Task: estimate the r²SCAN+rVV10 with HSE06 band edges result for the 2D heterostructure MoSTe/PtSSe.
Answer: conduction band offset of MoSTe with respect to PtSSe 0.544 eV

Task: estimate the r²SCAN+rVV10 with HSE06 band edges result for 1L-MoTe2 in contact with Zn(10-10) (remark: this method failed a lab check: a barrier's change between two contacts, against spectra).
Answer: Schottky barrier Φn 0.618 eV and Schottky barrier Φp 0.758 eV